At the DFT-PBE level, ferroelectric LN (+2.4% uniaxial strain parallel to [0001]) (remark: doubtful) shows an electron effective mass of 1.16 m_e.